Simulation summary

CdK2Br3Cl (No. 8) | DFT (PBEsol) | transverse sound velocity vt of the polycrystalline aggregate: 1.505 km s⁻¹ | θD from the mean sound velocity: 159.7 K
Zn3Hg2S2Te3 (No. 44), -2% uniaxial strain along [100] | r2SCAN meta-GGA | first-shell Te bond distance (max.): 2.798 Å | mean strain normal to the load axis: 0.617 %
AgCuIn2Bi2 (F222) | vdW-DF-C09 | lowest zone-centre optic mode frequency (negative when imaginary): 43.17 cm⁻¹
In2Ga2P2SbAs (P2) | DFT (PBEsol) | enthalpy of formation: -0.18 eV atom⁻¹
Ag2Pd3Sn2 (R3m) | r2SCAN meta-GGA | enthalpy of formation: -0.33 eV atom⁻¹
NbCs2RbO4 (No. 121) | SevenNet-0 (machine-learned potential) | lowest zone-centre optic mode frequency (negative when imaginary): 37.67 cm⁻¹
Ga2SSe2 (No. 109) | DFT (PBEsol) | n_avg (long-wavelength limit, mean over directions): 2.411
BAlAs2 (No. 25), +1.5% biaxial strain in the (001) plane | PET-OMat-S+D3(BJ) (machine-learned potential) (remark: without LO-TO splitting) | highest Γ-point phonon frequency: 619 cm⁻¹
B2 PdMn, +1.2% biaxial strain in the (001) plane | TM (remark: not the ground state) | electronic DOS in a window of about ±0.2 eV centered on the Fermi energy: 0.460 states/eV per atom | spin polarization near EF: -44.91 % | maximum site-projected spin moment: 3.948 μ_B | half-trace of the in-plane stress tensor (compression negative): -0.977 GPa [experiment: unstrained PdMn (P4/mmm): ordered moment 4.4 μB (for Mn, neutron diffraction)]
GaCuZnIr (No. 216) | r²SCAN+rVV10+SOC | enthalpy of formation: -0.12 eV atom⁻¹
TaIrSn (F-43m) | r2SCAN meta-GGA | mean atomic volume: 19.8 Å^3/atom
Zr3S3SeTe2 (No. 8), +3% biaxial strain in the (001) plane | rVV10 | mean atomic volume: 27.7 Å^3/atom
La2PtSn3 (Imm2) | PET-OMAD-S (machine-learned potential) | lowest zone-centre optic mode frequency (negative when imaginary): -59.76 cm⁻¹
Zn2Cd2SeTe3 (No. 160) | TASK | computed E_gap: 1.74 eV
Cu4NiZr (No. 216) | DFT (PBEsol) | isotropic Poisson ratio (VRH): 0.325 | aggregate compressional wave velocity VP: 5.447 km s⁻¹ | transverse sound velocity vt of the polycrystalline aggregate: 2.775 km s⁻¹ | θD from the mean sound velocity: 396.1 K
AuK2H5 (No. 107) | DFT (PBEsol) | electron effective mass m*: 0.79 m₀